Calculated properties

Compound & Case & Functional & Remark & Result \\
\hline
β-Si3N4(0001) with 6.0 NH2 and 6.0 NH per nm² & etch step (*N)2(*NH)SiF + HF(g) + MeOH(g) → (*N)2SiF2···*NH2 + CH3OH(g) (HF adding across the Si-N back bond (to *NH), with MeOH as the proton's relay), 1.50 nm² cell & r²SCAN+rVV10 & not checked against measurements & coadsorption energy E_coads of both reactant molecules (negative = bound) -1.55 eV; overall reaction energy (isolated reactants to isolated products) 0.08 eV; energy of reaction from infinitely separated reactants to surface-bound products prior to desorption -0.61 eV; desorption energy E_des of the volatile product 0.69 eV \\
a-SiO2 surface at a coverage of 4.1 F nm⁻² & etch step (*O)SiF3 + HF(g) + NH3(g) → *OH + NH3(g) + SiF4(g) (HF breaking the last Si-O back bond, with NH3 as the proton's relay; once the site has reacted with 2 HF), initial coordination shell of the reacting Si: 3 F at 1.56, 1.57 and 1.57 Å plus 1 O at 1.60 Å, scissile bond 1.60 Å, supercell area 1.45 nm² & HSE06-D3(BJ)//r²SCAN+rVV10 with a CCSD(T) cluster correction & not checked against measurements; a proton is already shared or passed in the adsorbed state; one patch of a glass that a learned potential made; one site of one small amorphous model; the surface is metastable, as it has a lower form & coadsorption energy E_coads of both reactant molecules (negative = bound) -1.20 eV \\